Simulation summary

When the rocksalt MgPo(100) surface is calculated with r²SCAN, the valence band maximum below the vacuum level is 4.89 eV. When the HgNi6O7(01-13) surface (P-3m1, No. 164) is calculated with r2SCAN+U, the valence band maximum below the vacuum level is 5.13 eV. We ran PBEsol on the MgSiN2(10-14) surface (R-3m, No. 166) and found that its valence band maximum below the vacuum level is 4.70 eV. When the (11-20) surface of BaSm2MnHPO2F2 (R3m) is calculated with r²SCAN (remark: 4f levels left out), the valence band maximum below the vacuum level is 3.25 eV. We ran r²SCAN on the (111) surface of BiInO3 (C2/c) and found that its valence band maximum below the vacuum level is 5.77 eV. When the LiBa3Sc2InAs2O5(116) surface (I-4m2, No. 119) is calculated with r²SCAN, the valence band maximum below the vacuum level is 3.11 eV. When the (100) surface of RaZrF6 (Fm-3m) is calculated with r²SCAN, the valence band maximum below the vacuum level is 9.17 eV. We ran r2SCAN+rVV10 on the Cr2Se2S(10-2) surface (C2/c, No. 15) and found that its valence band maximum below the vacuum level is 5.55 eV.